According to r2SCAN meta-GGA, tetragonal Co$_2$CrTi$_3$ in P4/mmm has a net moment of 0.0 μB per atom.